{"compound": "monoclinic Ga2O3", "system": "C dopant on an O site, charge -1, spin 1/2, on the O site with 3 Ga at a mean 1.87 Å, about Cs symmetry, nucleus: O with 3 Ga at 1.87 to 1.94 Å, 3.06 Å from the atom with the most spin, mean of 2 alike", "method": "HSE06", "principal component of A(¹⁷O) with the smallest absolute value [MHz]": -4.84, "¹⁷O A-tensor eigenvalue of intermediate magnitude [MHz]": -5.00, "¹⁷O HFC principal value A_ii (greatest in magnitude) [MHz]": -11.7, "A_iso^core(¹⁷O) [MHz]": 1.51}
{"compound": "rutile (TiO2)", "system": "F dopant on an O site adjacent to a F dopant on an O site, charge 0, spin 1, about C2 symmetry, nucleus: O with 3 Ti at 1.89 to 2.03 Å, 2.03 Å from the atom with the most spin, mean of 2 alike", "method": "HSE06", "principal component of A(¹⁷O) with the smallest absolute value [MHz]": 0.52, "¹⁷O A-tensor eigenvalue of intermediate magnitude [MHz]": 3.65, "¹⁷O HFC principal value A_ii (greatest in magnitude) [MHz]": 4.36, "A_iso^core(¹⁷O) [MHz]": -0.59}
{"compound": "α-quartz SiO2", "space_group": "P3221", "system": "Tc on Si's site, charge -1, spin 2, about C2 symmetry, nucleus: O with 2 Si at 1.60 to 1.61 Å, 3.98 Å from the atom with the most spin, mean of 2 alike", "method": "HSE06", "principal component of A(¹⁷O) with the smallest absolute value [MHz]": -0.48, "¹⁷O A-tensor eigenvalue of intermediate magnitude [MHz]": -0.52, "¹⁷O HFC principal value A_ii (greatest in magnitude) [MHz]": -1.18, "A_iso^core(¹⁷O) [MHz]": 0.06}
{"compound": "alpha-Al2O3", "space_group": "R-3c, No. 167", "system": "Zn dopant on an Al site adjacent to a Si dopant on an Al site, charge -1, spin 1/2, about C1 symmetry, nucleus: O with 3 Al at 1.80 to 1.91 Å, 2.3 Å from the atom with the most spin", "method": "HSE06", "remark": "this charge is never the stable one", "principal component of A(¹⁷O) with the smallest absolute value [MHz]": -85.2, "¹⁷O A-tensor eigenvalue of intermediate magnitude [MHz]": -85.3, "¹⁷O HFC principal value A_ii (greatest in magnitude) [MHz]": -121, "A_iso^core(¹⁷O) [MHz]": 8.19}
{"compound": "monoclinic HfO2", "space_group": "P21/c", "system": "Sc on Hf's site next to Sc on Hf's site, charge -1, spin 1/2, about C1 symmetry, nucleus: O with 2 Sc at 2.14 to 2.17 Å and 1 Hf at 2.21 Å, with the most spin", "method": "HSE06", "remark": "this charge is never the stable one", "principal component of A(¹⁷O) with the smallest absolute value [MHz]": 82.4, "¹⁷O A-tensor eigenvalue of intermediate magnitude [MHz]": 82.9, "¹⁷O HFC principal value A_ii (greatest in magnitude) [MHz]": -295, "A_iso^core(¹⁷O) [MHz]": 107}
{"compound": "monoclinic ZrO2", "space_group": "P2_1/c, No. 14", "system": "Si dopant on a Zr site adjacent to an Al dopant on a Zr site, charge 0, spin 1/2, about C1 symmetry, nucleus: O with 1 Si at 1.66 Å and 2 Zr at 2.21 to 2.78 Å, 2.12 Å from the atom with the most spin", "method": "HSE06", "remark": "a lower, rearranged state exists", "principal component of A(¹⁷O) with the smallest absolute value [MHz]": -10.3, "¹⁷O A-tensor eigenvalue of intermediate magnitude [MHz]": -11.7, "¹⁷O HFC principal value A_ii (greatest in magnitude) [MHz]": -199, "A_iso^core(¹⁷O) [MHz]": 53.1}
{"compound": "tetragonal TiSrO3", "system": "Ru dopant on a Ti site, charge +2, spin 1, about C1 symmetry, nucleus: O with 1 Ru at 1.86 Å, 1 Ti at 2.16 Å and 2 Sr at 2.70 to 2.74 Å, 1.86 Å from the atom with the most spin, mean of 2 alike", "method": "HSE06", "remark": "some of the distortion may be the host's own", "principal component of A(¹⁷O) with the smallest absolute value [MHz]": 5.08, "¹⁷O A-tensor eigenvalue of intermediate magnitude [MHz]": 8.95, "¹⁷O HFC principal value A_ii (greatest in magnitude) [MHz]": -25.1, "A_iso^core(¹⁷O) [MHz]": 6.31}
{"compound": "ordered Hf0.5Zr0.5O2", "space_group": "Pc, No. 7", "system": "Y dopant on a Hf site adjacent to a Sr dopant on a Hf site, polar orthorhombic phase, Hf and Zr in alternate (001) planes, charge 0, spin 1/2, about C1 symmetry, nucleus: O with 2 Zr at 2.07 to 2.26 Å, 1 Hf at 2.15 Å and 1 O at 2.30 Å, 2.3 Å from the atom with the most spin", "method": "HSE06", "remark": "a lower, rearranged state exists", "principal component of A(¹⁷O) with the smallest absolute value [MHz]": -2.28, "¹⁷O A-tensor eigenvalue of intermediate magnitude [MHz]": -3.14, "¹⁷O HFC principal value A_ii (greatest in magnitude) [MHz]": -129, "A_iso^core(¹⁷O) [MHz]": 36.0}
{"compound": "hafnon (HfSiO4)", "system": "Si-on-Hf antisite defect adjacent to a Si-on-Hf antisite defect, charge +1, spin 1/2, about C1 symmetry, nucleus: O with 1 Si at 1.63 Å and 2 Hf at 2.12 to 2.28 Å, 2.8 Å from the atom with the most spin", "method": "HSE06", "principal component of A(¹⁷O) with the smallest absolute value [MHz]": -0.26, "¹⁷O A-tensor eigenvalue of intermediate magnitude [MHz]": -0.38, "¹⁷O HFC principal value A_ii (greatest in magnitude) [MHz]": -13.4, "A_iso^core(¹⁷O) [MHz]": 3.34}
{"compound": "cubic Y2O3", "space_group": "Ia-3, No. 206", "system": "Zr dopant on an Y site adjacent to a Zr dopant on an Y site, charge -1, spin 1/2, on the Y site with 6 O at a mean 2.28 Å and the Y site with 6 O at a mean 2.28 Å, about C1 symmetry, nucleus: O with 1 Zr at 2.17 Å and 3 Y at 2.26 to 2.31 Å, 2.17 Å from the atom with the most spin", "method": "HSE06", "principal component of A(¹⁷O) with the smallest absolute value [MHz]": -2.86, "¹⁷O A-tensor eigenvalue of intermediate magnitude [MHz]": -3.02, "¹⁷O HFC principal value A_ii (greatest in magnitude) [MHz]": -13.7, "A_iso^core(¹⁷O) [MHz]": 1.86}